Simulation summary

Palladium on the silver site (Pd_Ag) in Ag1 Ba1 P1 [#194] was studied in a hydrogen-like model (on r²SCAN+rVV10's band mass) (remark: a hydrogen-like estimate), where its energy separation between the deepest defect level and the nearest band edge equals 0.01 eV and its depth of the impurity acceptor level above the top of the valence band equals 0.01 eV.

Within r²SCAN, against HSE06's band edges, tantalum on the indium site (Ta_In) in Ca3 In2 O6 [#26] is found to have an energy separation between the deepest defect level and the nearest band edge of 0.47 eV.

Interstitial hydrogen (H_i) in Cd1 Hg2 Mg1 Se4 [#121] was studied in a hydrogen-like model (on r²SCAN+rVV10's band mass) (remark: a hydrogen-like estimate), where its energy separation between the deepest defect level and the nearest band edge equals 0.01 eV and its donor depth below E_c equals 0.01 eV.

Mercury on the thallium site (Hg_Tl) in Cs1 F4 Tl1 [#57] was studied in r²SCAN, against HSE06's band edges, where its energy separation between the deepest defect level and the nearest band edge equals 1.87 eV, its acceptor ionisation energy (E_A − E_V) equals 2.70 eV, its classical energy barrier to non-radiative capture at the defect equals 0.11 eV and its peak position of the acceptor luminescence band equals 0.71 eV.

Interstitial beryllium (Be_i) in Ag1 O13 P4 Ta1 [#19] was studied in r²SCAN, against HSE06's band edges, where its energy separation between the deepest defect level and the nearest band edge equals 1.52 eV.

Silicon on the phosphorus site (Si_P) in In2 P4 Sn1 Zn1 [#121] was studied in r²SCAN, against HSE06's band edges, where its energy separation between the deepest defect level and the nearest band edge equals 0.39 eV, its acceptor ionisation energy (E_A − E_V) equals 0.39 eV, its classical energy barrier to non-radiative capture at the defect equals 1.21 eV and its peak position of the acceptor luminescence band equals 0.90 eV.

Silicon on the vanadium site (Si_V) in O12 Sn1 V4 [#5] was studied in r²SCAN, against HSE06's band edges, where its energy separation between the deepest defect level and the nearest band edge equals 1.71 eV, its acceptor ionisation energy (E_A − E_V) equals 1.71 eV, its classical energy barrier to non-radiative capture at the defect equals 0.84 eV and its peak position of the acceptor luminescence band equals 1.82 eV.

Within a hydrogen-like model (on r²SCAN+rVV10's band mass), Li on Zn's site in CdZn2Se3 [Cc] (remark: a hydrogen-like estimate) is found to have an energy separation between the deepest defect level and the nearest band edge of 0.08 eV and a depth of the impurity acceptor level above the top of the valence band of 0.08 eV.

Interstitial hydrogen (H_i) in As1 Sb3 Te6 [#11] was studied in r²SCAN+rVV10, against HSE06's band edges, where its energy separation between the deepest defect level and the nearest band edge equals 0.04 eV, its donor depth below E_c equals 0.31 eV, its acceptor ionisation energy (E_A − E_V) equals 0.04 eV and its defect formation energy of interstitial hydrogen in the +1 charge state for E_F at the top of the valence band equals 1.26 eV.

Na on Sr's site in Sr2HfO4 [P42/ncm] was studied in r²SCAN, against HSE06's band edges, where its energy separation between the deepest defect level and the nearest band edge equals 1.13 eV and its acceptor ionisation energy (E_A − E_V) equals 1.13 eV.

A substitutional zinc dopant (Zn_C) in C (carbon) [#227] was studied in r²SCAN, against HSE06's band edges, where its energy separation between the deepest defect level and the nearest band edge equals 2.27 eV.

Within a hydrogen-like model (on r²SCAN+rVV10's band mass), aluminum on the zinc site (Al_Zn) in Cd1 Se1 Te4 Zn4 [#44] (remark: a hydrogen-like estimate) is found to have an energy separation between the deepest defect level and the nearest band edge of 0.02 eV and a depth of the Al donor level below the CBM of 0.02 eV.

Interstitial magnesium (Mg_i) in Ba2 N8 Si5 [#31] was studied in r²SCAN, against HSE06's band edges, where its energy separation between the deepest defect level and the nearest band edge equals 1.51 eV.

Within r²SCAN, against HSE06's band edges, interstitial copper (Cu_i) in rocksalt zinc oxide is found to have an energy separation between the deepest defect level and the nearest band edge of 1.02 eV.

Within r²SCAN+rVV10, against HSE06's band edges, antimony on the tellurium site (Sb_Te) in Hg1 Mg1 Te2 [#160] is found to have an energy separation between the deepest defect level and the nearest band edge of 0.18 eV, a donor depth below E_c of 0.85 eV, an acceptor ionisation energy (E_A − E_V) of 0.18 eV, a classical energy barrier to non-radiative capture at the defect of 1.30 eV and a peak position of the acceptor luminescence band of 0.75 eV.

Within r²SCAN+rVV10, against HSE06's band edges, interstitial hydrogen (H_i) in PbBr2 (lead bromide) [#164] is found to have an energy separation between the deepest defect level and the nearest band edge of 1.39 eV, a donor depth below E_c of 1.39 eV, an acceptor ionisation energy (E_A − E_V) of 1.87 eV and a defect formation energy of interstitial hydrogen in the +1 charge state for E_F at the top of the valence band of -0.01 eV.

Within a hydrogen-like model (on r²SCAN's band mass), silver on the calcium site (Ag_Ca) in antiperovskite Ca3SnO (remark: a hydrogen-like estimate) is found to have an energy separation between the deepest defect level and the nearest band edge of 0.00 eV and a silver acceptor depth relative to the valence band edge of 0.00 eV.

Interstitial aluminum (Al_i) in Ba1 O4 Sn3 [#190] was studied in r²SCAN, against HSE06's band edges, where its energy separation between the deepest defect level and the nearest band edge equals 0.67 eV.

Interstitial hydrogen (H_i) in Ag1 Nb1 Rb2 Se4 [#70] was studied in r²SCAN+rVV10, against HSE06's band edges, where its energy separation between the deepest defect level and the nearest band edge equals 1.17 eV, its donor depth below E_c equals 1.17 eV, its acceptor ionisation energy (E_A − E_V) equals 1.49 eV and its defect formation energy of interstitial hydrogen in the +1 charge state for E_F at the top of the valence band equals 0.69 eV.

Within r²SCAN, against HSE06's band edges, interstitial Ag in K2Zn2O3 [P21/c] is found to have an energy separation between the deepest defect level and the nearest band edge of 0.06 eV.

Within r²SCAN+rVV10, against HSE06's band edges, Si on V's site in V2O5 [C2/m] is found to have an energy separation between the deepest defect level and the nearest band edge of 1.51 eV, a donor depth below E_c of 1.63 eV and a depth of the impurity acceptor level above the top of the valence band of 1.85 eV.

Interstitial Be in post-perovskite MgGeO3 [Cmcm] was studied in r²SCAN, against HSE06's band edges, where its energy separation between the deepest defect level and the nearest band edge equals 0.54 eV.

Within r²SCAN, against HSE06's band edges, Mg on Sc's site in YSc3O6 [P21/m] is found to have an energy separation between the deepest defect level and the nearest band edge of 0.64 eV and an acceptor ionisation energy (E_A − E_V) of 0.64 eV.

Interstitial aluminum (Al_i) in Cu2 Nb8 O21 [#12] was studied in r²SCAN, against HSE06's band edges, where its energy separation between the deepest defect level and the nearest band edge equals 0.50 eV.